D019 MoCo3 in P63/mmc, As substituting for Mo, 1 in 6 by GGA-PBEsol → substitution energy 0.52 eV
RhLa$_{2}$As$_{2}$ in P6$_{3}$/mmc by HSE → DOS near E$_{F}$ (about ±0.2 eV) 0.454 states/eV per atom
InPd$_{2}$Sr in R$\bar{3}$m by GGA-PBEsol → bulk modulus 55 GPa
(100)-oriented ZnHg$_{3}$CdTe$_{5}$ surface in Imm2, 6.8 Å film by r²SCAN → specific surface energy 0.22 J/m²
Zn$_{3}$CuPt in C2/c by r²SCAN → DOS near E$_{F}$ (about ±0.2 eV) 0.289 states/eV per atom
WZrGe in Pnma by HSE → DOS near E$_{F}$ (about ±0.4 eV) 0.322 states/eV per atom
AlP in P42/mnm, (001) surface, 7.8 Å film by GGA-PBEsol → ionisation energy 5.76 eV
Bi$_{2}$Si$_{3}$O$_{9}$ in P6$_{3}$/m, Sr-for-Bi substitution, 1 in 4 by r²SCAN → net μ$_{spin}$ per cell 1 μ_B, highest spin moment of any atom 0.165 μ_B
(110)-oriented CuGdS$_{2}$ surface in P2$_{1}$/c, 9.3 Å film by GGA-PBEsol → ionisation energy 4.62 eV
cubic SnBaO$_{3}$ in Pm$\bar{3}$m by r²SCAN → calculated energy gap 1.55 eV [experiment: band gap = 3.1 eV (perovskite)]
PtNi5Al6 in Pmmm, neutral Pt-on-Al antisite (next to 6 Al and 8 Ni), 24-atom cell by HSE → DOS near E$_{F}$ (about ±0.4 eV) 0.336 states/eV per atom
(110)-oriented AgAuScY surface in P4mm, 4.9 Å film by r²SCAN → specific surface energy 1.11 J/m²
(11$\bar{2}$0)-oriented Ti$_{2}$CAs surface in R$\bar{3}$m, 4.8 Å film by LDA → DOS near E$_{F}$ (about ±0.2 eV) 0.586 states/eV per atom
Cu$_{2}$Pt, slab model of the (001) surface, about 11 Å thick by r²SCAN+SOC → E$_{vac}$ − E$_{F}$ 5.24 eV
Mg4CuZn in I422 by r²SCAN → formation energy -0.09 eV per atom
Ba$_{3}$Fe$_{3}$Si$_{2}$TaO$_{14}$ in P321, neutral O-site vacancy (site 1 of 3), 46-atom cell, from the pure elements by AM05 (remark: not the ground state; doubtful: it includes the strain energy of another functional's geometry) → defect formation energy 5.21 eV
LaAl2C2 in P-3m1 by GGA-PBEsol → DOS near E$_{F}$ (about ±0.2 eV) 0.248 states/eV per atom, arithmetic mean of the Voigt and Reuss shear moduli 116.9 GPa, modulus of elasticity (Hill average) 275.8 GPa, elastic stiffness c11 279.7 GPa, elastic stiffness c12 59.74 GPa, elastic stiffness c13 82.56 GPa
Zn$_{2}$Si$_{2}$PSb$_{3}$ in C2 by GGA-PBEsol → density 4.890 g cm⁻³, average nearest-neighbor distance ⟨d$_{NN}$⟩ 2.416 angstrom, a 12.82 angstrom, b-axis length 5.890 angstrom, c-axis lattice parameter 5.843 angstrom, β (conventional cell) 116.1 deg
Ni$_{3}$CoY$_{2}$Ge$_{4}$ in P$\bar{4}$m2 by r²SCAN → net spin moment 0.12 μB per atom
Pd$_{4}$YSb$_{2}$ in P4$_{2}$/mnm, neutral Sb-site vacancy, 28-atom cell by r²SCAN → average outward movement of the atoms coordinating the defect site -0.102 angstrom, maximum atomic displacement in the host lattice 1.468 angstrom
Rh$_{2}$Mg$_{2}$Si in P4/mbm, neutral Mg on the Si site, 40-atom cell by GGA-PBEsol → DOS near E$_{F}$ (about ±0.4 eV) 0.366 states/eV per atom
(100)-oriented AlGa$_{4}$PSb$_{4}$ surface in Imm2, 8.5 Å film by GGA-PBEsol → ionisation energy 4.58 eV
Al$_{4}$Ga$_{2}$AsSb$_{5}$ in C2, Te-for-Sb substitution (site 2 of 5), 1 in 15 by PET-MAD-S 1.6 (machine-learned potential) → substitution energy -0.30 eV
(110)-oriented B2 FeSi surface, 17.4 Å film by r²SCAN → specific surface energy 1.85 J/m²